| formula | symmetry | functional | energy offset ΔE to the next same-spin valence band [eV] |
|---|---|---|---|
| PuRuF6 | P-1 | DFT-r2SCAN | 0.14 |
| tetragonal SrMnF4 | #140 | r2SCAN+U | 1.36 |
| Cs2MnSnCl6 | Fm-3m | r2SCAN+U+rVV10 | 0.38 |
| orthorhombic BaCu3F9 | #38 | DFT-r2SCAN | 0.14 |